DFT results

| crystal | symmetry | case | functional | remark | result |
|---|---|---|---|---|---|
| FePt₄Ni₄ | I4/mmm, #139 | - | DFT (r2SCAN) | - | lattice parameter a 7.863 Å; lattice parameter c 3.780 Å; crystallographic density D_x 15.22 g/cm3; ⟨d_NN⟩ 2.522 Å; minimum atomic pair distance r_min 2.515 Å |
| Ca₆Sn₂O | P3̄m1, #164 | (101̄0)-oriented surface, film thickness 11.9 Å | HISS | doubtful: it includes the strain energy of another functional's geometry | surface energy σ 0.83 J m⁻² |
| Al3B3P4As2 | P3m1 | neutral As vacancy (4-fold site), 48-atom cell | HLE16 | - | total spin magnetic moment of the cell 1.003 μB; maximum site-projected spin moment 0.444 μB |
| Cs₂K₂ZnSb₂ | R3̄m, #166 | neutral Zn-site vacancy, 28 atoms per supercell | DFT (r2SCAN) | - | average outward movement of the atoms coordinating the defect site -0.963 Å; displacement d_max of the most displaced host atom 0.963 Å |
| CuAl2PSe2 | F222 | - | DFT-PBEsol | doubtful: it relaxed to a cell whose proportions differ from the given one's by over 8% | atomic volume 21.1 A^3/atom |
| Ag₅Al₃ | R3m, #160 | Al-site Ga (site 1 of 3), 1-in-12 replacement | PET-OMat-S (machine-learned potential) | - | ΔE_sub 0.11 eV |
| Y₂O₂BrI | P4mm, #99 | - | MS0 | - | effective mass of electrons 2.01 m_0 |
| MgHg₂Te₃ | Cc, #9 | (010)-oriented surface, film thickness 20.6 Å | PBEsol+D3(BJ) | - | E_vac − E_VBM 5.10 eV |
| MgCd₃SeTe₃ | R3m, #160 | neutral Cd self-interstitial, 32 atoms per supercell | hybrid DFT (HSE06) | - | theoretical max. energy gap near E_F 0.516 eV; theoretical HOMO-LUMO energy gap ΔE_HL 0.318 eV |
| Fe₈Pt | I4/mmm, #139 | - | optPBE-vdW | - | D(E) averaged from about 0.4 eV below to about 0.4 eV above E_F 0.874 states/eV per atom; spin polarisation in the vicinity of the Fermi level -8.50 %; maximum site-projected spin moment 2.568 μB |
| Co | Fm-3m | (111) surface, 18.0 Å film | DFT (LDA) | - | D(E) averaged from about 0.2 eV below to about 0.2 eV above E_F 1.109 states/eV per atom; spin polarisation in the vicinity of the Fermi level -67.72 %; maximum site-projected spin moment 1.684 μB; orbital magnetic moment of the most magnetic element 0.084 μB |
| Y₃Sb₂S | P3̄m1, #164 | (101̄0)-oriented surface, film thickness 14.4 Å | HSE12s | - | vacuum work function 3.43 eV |